First-principles data

hybrid DFT (HSE06) predicts that a (100) slab of AgSbS2 [Pnma, No. 62] (film thickness 12.4 Å) has an ionization potential of 6.09 eV.
HISS predicts that the (010) surface of HgSbTeI [Cm] (6.4 Å film) has an ionization potential of 5.60 eV.